SnSi2Ge2O9 (space group #5) / AM05 (remark: doubtful: it includes the strain energy of another functional's geometry) / energy of mixing from SnGe4O9 and SnSi4O9 in the C2 structure -17.75 meV/atom